Computed values

Calculations on cyclo[CCCH2CH2CCHCH2CH2](ads) + O(ads) → cyclo[CCCH2CH2CCCH2CH2](ads) + OH(ads) on Ir(100) with optB88-vdW//rev-vdW-DF2 (remark: the same calculation in rev-vdW-DF2 missed its lab check) yield an energy barrier measured from the isolated adsorbed reactants of 1.18 eV.

With PBE0-D3(BJ)//ωB97X-D3(BJ), we obtain for the gas-phase adduct of InCl3 with H2O2 preceding protonolysis to In(OOH)Cl2 and HCl (spin singlet) (remark: not checked against measurements) an enthalpy at 298 K with respect to the infinitely separated reactants of -70.6 kJ mol⁻¹.

Calculations on Co(CH2CCH2)(CO)2* dissociation into Co(CH2CCH2)(CO)* and CO* on Co(0001) with optB88-vdW//rev-vdW-DF2 (remark: this method puts whole depositions too far uphill) yield a reaction energy with each species adsorbed separately of -0.28 eV.

With B3LYP-D4/C-PCM, we obtain for the first transition state in the aqueous cleavage of the Ge-Ge bond of Ge(OGeH3)(GeH3)2-GeH3 (a cluster model of germanium under its native oxide) by HF2⁻ (3 further explicit waters, etchant at 1 mol/L, direct path with no adduct; at this point: Ge-F forms and Ge-Ge breaks) a Ge–Ge_LG distance (LG: leaving group) of 3.610 Å, an imag. freq. (abs. value) of 35 1/cm, a Ge-F distance (forming bond) of 1.864 Å and an angle between the forming bond and the leaving-group bond of 168 deg.

Calculations on an ordered monolayer of the alcohol C10H5F17O (R-OH → RO* + ½ H2, R = 1H,1H,2H,2H-perfluorodecyl) on bare Cu(100) with optB88-vdW on rev-vdW-DF2 geometries (remark: this kind of calculation missed its lab check) yield a grafting density giving the lowest per-molecule energy (of 2.25, 2.63 and 3.16) of 2.63 molecules/nm².

Calculations on the band of the bend of OH bonded to Hf and Si (one mode per cell) at the reacting site after the step O-HfI3* + H2O → O-HfI2(OH)* + HI (earlier: HfI4 binds at O-H and loses I as HI) on α-cristobalite SiO2(101) with a single-silanol density of 4.9 nm⁻² (computational cell 1.6 nm² in area) with rev-vdW-DF2 (remark: not checked against measurements; the product may have lower forms) yield an integrated IR absorption intensity per cell, polarised along the surface normal of 78 km/mol.

With r2SCAN, we obtain for the Sb–O complex (Sb_Si–O_i) in zinc-blende SiGe (an ordered alloy, charge -1, Cs symmetry, local vibrational mode: the 6th highest of 8, mostly of atoms other than the defect's O) a wave number within the harmonic approximation of 423 1/cm.

With r²SCAN with a full core hole, we obtain for an O atom (neighbours Ga at 1.83 Å (which has 4 O), Ga at 1.89 Å (5 O), Ga at 1.93 Å (3 O); 3.0 Å from the defect) at an O vacancy (charge 0; the missing O was bonded to 3 Ga; nearest metals Ga at 1.5 Å, Ga at 1.6 Å, Ga at 2.3 Å, Ga at 3.4 Å and Ga at 3.4 Å) in amorphous gallium zinc oxide with an atomic Ga:Zn ratio of 5:1 (broadened by 1 eV, energy scale aligned to the experimental peak of ZnO) (remark: not checked against measurements; a learned potential made the glass) a cross section at the 1st of 3 maxima in the O K-edge NEXAFS spectrum of 1.18 Mb, a maximum cross-section σ_max of O K-edge absorption peak 2 of 3 of 0.75 Mb and an O K-edge XANES intensity at the top of peak 3 of 3 (as a cross section) of 0.44 Mb.

With DD-r²SCAN, we obtain for the O–vacancy complex (O_N–V_N) in beta-silicon nitride (at N sites with 3 Si neighbors (average 1.73 Å) and 3 Si neighbors (average 1.74 Å), spin moment 0 μB in the 0 charge state and 1 μB in the -1 charge state, with the -1 charge state in a metastable structure) a generalised configuration coordinate offset ΔQ between the 0 and -1 charge states of 1.92 amu^½ Å and a maximum atomic displacement between charge states 0 and -1 of 0.20 Å.

With HISS, we obtain for interstitial H in amorphous In-Nb oxide (In:Nb = 5:1) (remark: a learned potential made the glass; not checked against measurements; single trapped electrons weren't searched, and may be lower in hybrids) an intersite standard deviation of the (+1/-1) level position (hydride centres only in the -1 state) of 0.21 eV.

With DD-RSH-CAM, we obtain for Ca substituting for Ti in tetragonal perovskite BTO (remark: the perfect host is probably unstable at 0 K; a charge may not be stable) a trap level Et − Ev (−/2−) of 1.07 eV and a trap depth Ec − Et (−/2−) of 3.24 eV.

With HSE06 ΔSCF on r²SCAN+rVV10 geometries, we obtain for an O atom (in C9H21O3Ti; bonded to C and Ti, and to Hf of the surface) of the adsorbed product of the step O-H* + Ti(OiPr)4 → O-Ti(OiPr)3* + iPrOH on hydroxylated monoclinic HfO2(-111) slab carrying 2.3 terminal OH groups, 2.3 bridging OH groups and 2.3 H2O molecules per square nanometer of surface (coverage = 0.76/nm2) (remark: its lab check passed, but had no case like this; the product may have lower forms) an EB(O 1s) (adsorbate-free surface E_vac = 0, calibrated to one experimental line) of 535.88 eV and a ΔEB(O 1s) relative to the substrate line of 1.16 eV.

With HSE06, we obtain for the S–vacancy complex (S_N–V_Ga) in wurtzite gallium(III) nitride (net magnetization 2 μB (q = 0), 1 μB (q = -1)) (remark: such barriers missed their lab check, and real ones can be far lower) a non-radiative electron-capture barrier by Marcus theory, starting from charge state 0 of 0.50 eV and a hole capture barrier from Marcus theory (initial charge state -1) of 0.34 eV.

Calculations on an O atom (in C5H7O2; bonded to C, and to 2 Zn of the surface) of reacted acetylacetone (enol) (split into C5H7O2 (on Zn) and H (on O)) on ZnO(10-10) (wurtzite), fluorinated, 11.9 F per square nanometre (coverage = 0.75/nm2) with PBEsol ΔSCF on r²SCAN+rVV10 geometries (remark: not checked against measurements; the surface is metastable, as it has a lower form; other products may be lower) yield an O 1s binding energy minus that of O bonded to C in gaseous acetylacetone of 0.70 eV.

With ωB97M-V/C-PCM//B3LYP-D4, we obtain for the oxidation of the Ge–Si bond in the SiGe cluster model GeH(OH)2-SiH3 by H2O2 in aqueous solution (3 additional explicit water molecules, 1 M etchant, stepwise oxidation) (remark: this method missed its lab check; the change with temperature is unreliable; ωB97M-V's barriers for Ge and SiGe are far above those from measured etch rates) a log₁₀(k_TST/s⁻¹) per bond (80 °C, [etchant] = 1 M) of -0.1.

With PBEsol ΔSCF on r²SCAN geometries, we obtain for the O–O complex (O_P–O_P) in cubic gallium(III) phosphide (charge -2, atom: Ga with 2 O at 1.97 to 1.99 Å and 2 P at 2.40 to 2.43 Å, 2.0 Å from the defect) (remark: such values missed their lab check, which had only other elements; one k-point can split like atoms by about 0.3 eV; it probably gave Ga-O's shift in GaAs the wrong sign) a Ga 2p core-electron binding energy shift (ΔCEBE) relative to the pristine lattice of -0.40 eV.